Calculated properties

Formula	Space group	Theory	Electron band mass [m_e]
Na2PbGeCl6	R3	r2SCAN+rVV10	1.20
NaLiCdF4	Imma	r²SCAN	0.64